Compound	Space group	System	Method	Remark	Result
ordered Sc$_{0.25}$In$_{0.25}$Al$_{0.5}$N	Pm	-	GW (G0W0@PBE)	-	computed smallest direct gap 3.271 eV
ordered Mg$_{0.2}$Cd$_{0.4}$Zn$_{0.4}$S	R3m	-	mBJ	-	average electron effective mass 0.29 m_e
Cu$_{2}$SnP$_{2}$Cl$_{2}$	Fmm2	+2.4% [001] uniaxial strain, lateral dimensions fixed	PBE+D3(BJ)	-	electronic density of states near the Fermi level (within about 0.2 eV) 0.332 states/eV per atom; E(ε) − E(0) 1.202 meV atom⁻¹; axial stress under uniaxial loading (tensile positive) 0.961 GPa
ScInAlGaO6	R3	-0.75% biaxial strain in the (0001) plane	vdW-DF	doubtful	hole effective mass (harmonic mean over directions) 2.551 m_e